{"formula": "low-density amorphous InGaZnO4 (5.24 g/cm³)", "case": "Zn atom (neighbours O at 1.90, 1.98, 1.99 and 2.20 Å; nearest metal Zn at 3.06 Å; 2.6 Å from the defect) at interstitial H (charge +1; as a hydroxyl; nearest metals Zn at 2.6 Å, In at 2.6 Å, In at 2.7 Å, Zn at 2.9 Å and Zn at 3.1 Å)", "xc": "LAK on r2SCAN geometries", "remark": "such values missed their lab check; a learned potential made the glass", "C_Q(⁶⁷Zn) [MHz]": 29.1, "asymmetry parameter η of the electric field gradient tensor": 0.05}
{"formula": "amorphous In-Zn-O with In:Zn = 1:5", "case": "Zn atom (bonded to 4 O; 1.86 Å from the defect) at an O vacancy (charge +2; the missing O was bonded to 4 Zn; nearest metals Zn at 1.9 Å, Zn at 2.3 Å, Zn at 2.3 Å, Zn at 2.6 Å and Zn at 3.1 Å)", "xc": "r2SCAN", "remark": "such values missed their lab check; a learned potential made the glass", "C_Q(⁶⁷Zn) [MHz]": -35.0, "asymmetry parameter η of the electric field gradient tensor": 0.54}